[r2SCAN molecular dynamics] Sb2Te3, primary Te recoil, tetradymite structure, site with 6 Sb neighbours, 140 atoms, T = 0 K, r2SCAN+rVV10 lattice, knock-on along [0.07 -1 0.93 0.13] at 47° to the closest bond direction, path passing 1.9 Å from the Te atom 4.0 Å ahead (remark: not checked against measurements): energy stored in the relaxed damage (after a recoil of 13.1 eV) = 4.33 eV, energy stored in the relaxed damage (after a recoil of 14.3 eV) = 4.21 eV
[r2SCAN molecular dynamics] ordered In0.5Ga0.5As, primary In recoil, CuAu-type ordered zincblende, As_4 first-neighbour shell, 144 atoms, T = 0 K, direction about 3° from [-1-1-1] and 67° to the closest bond, passing 2.1 Å from the As atom 4.3 Å ahead (remark: not checked against measurements): energy stored in the relaxed damage (after a recoil of 9.09 eV) = 4.80 eV, energy stored in the relaxed damage (after a recoil of 9.95 eV) = 4.80 eV